Calculated properties

copper [Fm-3m, No. 225], cleavage fracture on a (111) plane decorated with Bi_Cu substitutional defects, 9.04 Bi per nm² or 1 per 2 primitive cells of the plane, neutral cell, cut between atomic planes 2.06 Å apart by r²SCAN+rVV10 on r²SCAN geometries (remark: not checked against measurements; the guests by themselves already part the crystal) => change in work of separation per Bi solute atom vs. the undoped crystal, without surface relaxation -1.60 eV, σ_max of the rigid traction–separation curve (estimated at the r²SCAN peak position) 7.48 GPa, relative shift of the maximum traction from the pure-crystal value, estimated at the opening of maximum traction in r2SCAN -69.0 %